DFT results

[DFT (r2SCAN)] D019 WIr3 (P63/mmc), Cd_{W} center, 1 in 6: ΔE_sub = 1.54 eV
[DFT-PBEsol] pyrite-type palladium dinitride, Lu_{Pd} center, 1 in 8 (remark: doubtful): ΔE_sub = -3.04 eV
[PET-MAD-S 1.6 (machine-learned potential)] PdZnIn4 (P4/mmm), Sn_{In} center, 1 in 16: ΔE_sub = 0.14 eV
[rev-vdW-DF2] VMoN2 (P-6m2), Sb_{V} center, 1 in 9 (remark: doubtful: it includes the strain energy of another functional's geometry): ΔE_sub = 7.56 eV
[DFT (r2SCAN)] D022 vanadium trialuminide (I4/mmm), Ru_{Al} center (site 2 of 2), 1 in 27: ΔE_sub = 0.74 eV
[DFT-PBEsol] τ4-FeAl3Si2 (Pbcn), Mn_{Fe} center, 1 in 4: ΔE_sub = 0.34 eV
[DFT (r2SCAN)] LN-type zinc tin trioxide, Nb_{Zn} center, 1 in 8: ΔE_sub = 0.75 eV
[r²SCAN+SOC] TiNbC (R3m), P_{C} center (site 2 of 2), 1 in 8: ΔE_sub = 0.94 eV
[hybrid DFT (HSE06)] hexagonal pentaniobium trisilicide, Gd_{Nb} center (8-fold site), 1 in 20: ΔE_sub = 2.79 eV
[DFT-PBEsol] Hf5Ru3 (P4/mmm), Ir_{Ru} center (site 1 of 2), 1 in 12: ΔE_sub = -0.56 eV
[PET-OMat-S (machine-learned potential)] hcp Co (P63/mmc), Ir substituting for Co, 1 in 36: ΔE_sub = 0.07 eV
[DFT (r2SCAN)] 1T-vanadium(IV) selenide, Nb_{V} center, 1 in 9 (remark: doubtful: it includes the strain energy of another functional's geometry): ΔE_sub = -0.48 eV